DFT results

stannite-type CuMn2InSe4 [I-42m] / PBEsol / formation enthalpy: -0.35 eV per atom
Pd2AuTe6 [P-31c, no. 163] / r2SCAN / formation enthalpy: -0.24 eV per atom